First-principles data

r2SCAN ΔSCF on r2SCAN+rVV10 geometries predicts that a surface Hf atom (bonded to 6 O, and to O of the adsorbate; 3.3 Å below the adsorbate-free surface's top heavy atom) beside intact adsorbed Co(CO)3(NO) on amorphous HfO₂ with 6.7 OH groups/nm² (adsorbed at an areal density of 0.84/nm²) (remark: its lab check passed, but had no case like this; one small patch, and a learned potential made the glass; its calibration, in a metal, may not carry over; less sure, as electrons probably drifted into a level that the hole pulls down; less sure for a transition metal in a compound) has a binding energy Eb of the hafnium 4f7/2 level with respect to the vacuum level of the surface without adsorbates (calibrated to one measured line) of 20.83 eV.